First-principles data

Q: What does r2SCAN give for a Zn antisite on the Ga site (ZnGa) in ZnGaInO4 (P2/m, No. 10) (net charge -1, row-wise ordering of Ga and Zn atoms) (remark: such values missed their lab check, which had only other elements)?
A: The initial-state Zn 2p binding-energy shift from the perfect crystal (one atom 0.0 Å from the defect's centre) is -0.58 eV, the initial-state Ga 2p binding-energy shift from the perfect crystal (one atom 3.1 Å from the defect's centre) is -0.59 eV, the initial-state Zn 2p binding-energy shift from the perfect crystal (mean over 2 atoms 3.2 Å from the defect's centre) is -0.55 eV, the initial-state Ga 2p binding-energy shift from the perfect crystal (mean over 2 atoms 3.3 Å from the defect's centre) is -0.43 eV, the initial-state Zn 2p binding-energy shift from the perfect crystal (mean over 4 atoms 3.3 Å from the defect's centre) is -0.39 eV and the initial-state In 3d binding-energy shift from the perfect crystal (one atom 3.6 Å from the defect's centre) is -0.34 eV.

Q: What does r2SCAN give for a Ga–Mg defect pair (GaZn–MgZn) in B4 ZnO (charge state +1) (remark: such values missed their lab check, which had only other elements)?
A: The initial-state Zn 2p binding-energy shift from the perfect crystal (mean over 4 atoms 2.8 Å from the defect's centre) is 0.55 eV and the initial-state Zn 2p binding-energy shift from the perfect crystal (mean over 2 atoms 4.6 Å from the defect's centre) is 0.28 eV.